According to B3LYP-D4/C-PCM with 12 explicit outer waters, [SnF(H2O)3]+ in aqueous media (four-coordinate seesaw, total spin 0) has an average first-shell Sn–F distance of 2.076 Å, a d_avg(Sn–OH₂) of 2.393 Å, a number of H-bonds donated to outer-shell waters of 6 and a number of solute–outer water hydrogen bonds with the solute as acceptor of 1.